Task: estimate the ωB97X-D3(BJ) result for the gas-phase reaction MoO2(acac)2 + SiH(NH2)3 → MoH(O)(OSi(NH2)3)(acac)2 (second reactant: a molecular model of a hydride on nitride; surface modeled: silicon nitride; acac: acetylacetonate) (remark: a species has a lower, rearranged form).
Answer: r_Si–H (broken bond, product geometry) 2.80 Å, MBO(Si···H) for the cleaved bond in the product 0.00, interatomic distance R(Mo-H) of the newly created bond in the product 1.62 Å, Mo–H Mayer bond order in the product (new bond) 0.94, interatomic distance R(Si-O) of the newly created bond in the product 1.62 Å and Si–O Mayer bond order in the product (new bond) 1.17

Task: estimate the ωB97X-D3(BJ) result for the gas-phase ligand exchange SiCl(CH3)3 + GeH4 → SiH(CH3)3 + GeH3Cl.
Answer: length of the new silicon–hydrogen bond in the first reaction product 1.49 Å, Si–H Mayer bond order in the first product (new bond) 0.94, charge on Si in the first product from Hirshfeld population analysis 0.36 e, newly formed Ge–Cl bond distance in product 2 2.15 Å, Mayer bond index for the Ge-Cl bond formed in the second product 1.01 and Hirshfeld charge of the germanium atom in the second product 0.33 e

Q: What does ωB97X-D3(BJ) give for the reactant complex of the gas-phase ligand exchange SiH2Cl2 + Si(CH3)3(N(CH3)2) → SiHCl2N(CH3)2 + SiH(CH3)3 (singlet)?
A: The Si-H bond length (bond that breaks during the reaction) is 1.47 Å, the Si-H MBO (bond broken on reaction) is 0.93, the Si-N bond length (bond that breaks during the reaction) is 1.80 Å, the Si-N MBO (bond broken on reaction) is 0.84, the d(Si–N) for the bond formed by the reaction is 2.32 Å and the Mayer bond order for the silicon–nitrogen bond established in the course of the reaction is 0.34.

Q: What does ωB97X-D3(BJ) give for the SiHCl₂CH₃ + Al(CH₃)₃ → SiCl₂(CH₃)₂ + AlH(CH₃)₂ ligand-exchange transition state in the gas phase (via the spin-singlet route)?
A: The r_Si–H (breaking bond) is 1.61 Å, the Mayer bond index of the breaking Si···H bond is 0.50, the r_Al–C (breaking bond) is 2.11 Å, the Mayer bond index of the breaking Al···C bond is 0.55, the length of the forming Si–C bond is 2.16 Å and the BO_Mayer(Si–C) of the forming bond is 0.63.

Q: What does B3LYP-D4/C-PCM give for the third transition state in the aqueous cleavage of the Si-H bond of Si(SiH3)(OH)2-H (a cluster model of silicon) by NH2O⁻ (3 further explicit waters, etchant at 1 mol/L, associative path; at this point: H transfer)?
A: The Si–H(leaving group) distance is 3.486 Å and the imaginary frequency (absolute value) is 948 1/cm.